{"formula": "Na3VO4·3H2O", "sg": "R3", "xc": "r2SCAN", "remark": "signs depend on the cell's orientation", "ionic contribution to the Pockels coefficient r22 [pm/V]": -1.71, "ionic contribution to the Pockels coefficient r33 [pm/V]": -1.63, "ionic contribution to the Pockels coefficient r11 [pm/V]": -1.29, "ionic contribution to the Pockels coefficient r51 [pm/V]": -0.13, "ionic contribution to the Pockels coefficient r41 [pm/V]": 0.38, "ionic contribution to the Pockels coefficient r13 [pm/V]": -0.30}
{"formula": "Ba3Si2P4", "sg": "C2/c", "case": "at 600 K", "xc": "r2SCAN+rVV10", "ω at 50% κph accumulation [1/cm]": 38, "ω at 90% κph accumulation [1/cm]": 130}
{"formula": "Y2Co(SO4)2(TeO3)2", "sg": "P-1", "xc": "r2SCAN+U", "single-axis rms displacement u_rms (Y, 298 K) [Å]": 0.083, "single-axis rms displacement u_rms (Co, 298 K) [Å]": 0.085, "single-axis rms displacement u_rms (Te, 298 K) [Å]": 0.086, "single-axis rms displacement u_rms (S, 298 K) [Å]": 0.087, "single-axis rms displacement u_rms (O, 298 K) [Å]": 0.112}
{"formula": "Sr2BN2F", "sg": "Pnma", "xc": "r2SCAN", "average second-order on-site IFC of Sr atoms [N/m]": 113, "average second-order on-site IFC of B atoms [N/m]": 586, "average second-order on-site IFC of N atoms [N/m]": 339, "average second-order on-site IFC of F atoms [N/m]": 69}
{"formula": "SrLa3Mn3CrO12", "sg": "R3", "xc": "r2SCAN+U", "ΔE_hull [meV atom⁻¹]": 9, "density [g/cc]": 6.46}
{"formula": "BaNiC2", "sg": "Amm2", "xc": "r2SCAN", "rms displacement u_rms of Ba along [100] at T = 298 K [Å]": 0.083, "rms displacement of Ba along the b axis at 298 K [Å]": 0.085, "r.m.s. amplitude of thermal vibration of Ba along the c-axis at T = 298 K [Å]": 0.084, "rms displacement u_rms of Ni along [100] at T = 298 K [Å]": 0.083, "rms displacement of Ni along the b axis at 298 K [Å]": 0.069, "r.m.s. amplitude of thermal vibration of Ni along the c-axis at T = 298 K [Å]": 0.070}
{"formula": "Na5TaO5", "sg": "C2/c", "xc": "r2SCAN", "remark": "without LO-TO splitting", "highest-frequency Γ mode without LO–TO splitting [1/cm]": 765}
{"formula": "Ni2CrTi3(PO4)6", "sg": "R3", "case": "at a temperature of 300 K", "xc": "r2SCAN+U", "Λ_median of heat-carrying phonons [nm]": 37, "median vg of heat-carrying phonons [km s⁻¹]": 3.9, "median relaxation time τ of the heat carriers [ps]": 8.1}